DFT results

LAK run on trigonal tin oxide (Sn₂O) (P3̄m1, no. 164) (remark: doubtful: it relaxed to a cell whose proportions differ from the given one's by over 8%) finished: formation energy = -0.37 eV/atom